First-principles data

A sheet of Hf2N2IBr (two layers, parallel, I over Hf) was studied in PBE+D3(BJ), where its calculated smallest direct gap equals 1.866 eV.
Within DFT (PBE), TaNbCN in Pmm2, No. 25 ((1,1) superlattice) is found to have a mean distance from Ta to its 6 nearest neighbours of 2.251 Å.